r2SCAN+rVV10 gives AlInTe₃ [Cc] a theoretical electronic band gap of 1.21 eV. r²SCAN predicts that Fe₈TaTi₇ [Pm3̄m] has an E_form of -0.20 eV per atom.